Computed values

formula, symmetry, functional, result
ordered Mg₀.₂Zn₀.₈Se, I-4m2, r2SCAN+D4, volume 23.2 Å³/atom
Nb4Ag3, P6/mmm, r2SCAN meta-GGA, density of states within about 0.2 eV of the Fermi level 0.895 states/eV per atom